Computed values

Compound & System & Theory & Remark & Result \\
\hline
OH- and NH-terminated β-Si3N4(0001) (6.0 OH/nm², 6.0 NH/nm²) & bis(cyclopentadienyl)dihydridomolybdenum adsorbed, surface cell area 1.50 nm² & r2SCAN+rVV10 & not checked against measurements; the slab has a lower form & energy change on adsorption of the intact molecule (negative if bound) -0.86 eV \\
pristine W(110) & MoOCl4 adsorbed on a full inhibitor layer of trimethoxy(propyl)silane (bound by Si(nPr)(OMe)3 → SiC5H13O2* + CH2O* + ½ H2; 2.0 per nm²), less one molecule per cell,, cell footprint 1.48 nm², gas pressure set to 10 Pa & transition-state theory on rev-vdW-DF2//r2SCAN+rVV10 & not checked against measurements; the reference layer relaxed to a lower form; with estimated vibrations & log10 of the fractional coverage of physisorbed or chemisorbed intact molecules in equilibrium with the gas at 400 °C, not counting reactions 0.0 \\
pristine Mo(110) & reaction [C2H5O]* + Mo(NtBu)2(NMe2)2 → NMe2* + [C2H5O]Mo(NtBu)2(NMe2) (Mo(NtBu)2(NMe2)2 = bis(tert-butylimido)bis(dimethylamido)molybdenum) at a full inhibitor layer of ethanol (bound by EtOH → C2H5O* + ½ H2; 5.9 per nm²), less one molecule per cell,, cell footprint 1.54 nm², gas pressure set to 10 Pa & transition-state theory on r2SCAN+rVV10 & not checked against measurements; a lower path may exist; an unconfirmed saddle; the reference layer relaxed to a lower form; with estimated vibrations & lg(r_net / s⁻¹) per site, competing pathways excluded, T = 150 °C -28.9; lg(r_net / s⁻¹) per site, competing pathways excluded, T = 250 °C -24.6; lg(r_net / s⁻¹) per site, competing pathways excluded, T = 350 °C -21.7 \\
HfF4(100) surface & ligand transfer F* + B(CH3)3 → CH3* + BF(CH3)2, which hands CH3 to a top Hf atom (originally bonded to 6 F), 1.52 nm² supercell & r2SCAN+rVV10 & - & Bader charge on the reacting Hf atom in the transition state 2.82 e; Bader charge on the reacting F atom in the transition state -0.83 e; Bader charge on the reacting B atom in the transition state 2.12 e; Bader charge on the reacting C atom in the transition state -0.53 e \\
gaseous MnCl(CO)4 & name: tetracarbonylchloromanganese & ωB97M-V without VV10//ωB97X-D3(BJ) & - & permanent electric dipole moment 2.59 D \\
amorphous In-Zn-O with In:Zn = 1:2 & O atom (bonded to 1 In and 3 Zn at 2.03 to 2.38 Å), defect-free, melt-quenched sample 1 & LAK on r2SCAN geometries & such values missed their lab check; a learned potential made the glass & ¹⁷O quadrupolar coupling constant C_Q 4.45 MHz \\
the reaction Ti(CH3)Br3* + H* → TiBr3* + CH4* on Al-terminated γ-TiAl(110) & - & rev-vdW-DF2 & this method puts whole depositions too far uphill & reaction energy with each species adsorbed separately 0.21 eV \\
oxygen vacancy near the interface of (0001)-oriented GaN with Al2O3 & interface 1 between GaN (Ga face, (0001)) and amorphous Al2O3, 4.8 Å into the Al2O3, 3 Al nearest neighbours & HSE06 hybrid DFT & one site in one model; not converged with the cell's size; a lower structure may be missing; this method missed its lab check & U_eff = E(q+1) + E(q−1) − 2E(q) at q = +1 -0.95 eV \\